{"formula": "Ca₃Se₂Te", "sg": "P3̄m1, No. 164", "xc": "N12", "effective mass of electrons [m_0]": 0.37}
{"formula": "InSc₂N₃", "sg": "P3̄m1, No. 164", "xc": "GW (G0W0 from r²SCAN)", "computed energy band gap [eV]": 2.1}